{"compound": "tetragonal AgYLaMg(110) surface", "space_group": "P4mm, No. 99", "system": "10.6 Å thick layer", "method": "vdW-DF-C09", "remark": "doubtful: it includes the strain energy of another functional's geometry", "surface energy σ [J/m^2]": 1.2}
{"compound": "orthorhombic ZnCdMgS₃(100) surface", "space_group": "Imm2, No. 44", "system": "7.9 Å thick layer", "method": "DFT-r2SCAN", "surface energy σ [J/m^2]": 0.5}
{"compound": "orthorhombic Ir₂Cr(001) surface", "space_group": "Cmcm, No. 63", "system": "8.5 Å thick layer", "method": "DFT-HSE06", "remark": "doubtful: it includes the strain energy of another functional's geometry", "surface energy σ [J/m^2]": 2.9}
{"compound": "tetragonal La₅Mg₄Ca(110) surface", "space_group": "P4/mmm, No. 123", "system": "8.3 Å thick layer", "method": "HISS", "remark": "doubtful: it includes the strain energy of another functional's geometry", "surface energy σ [J/m^2]": 0.8}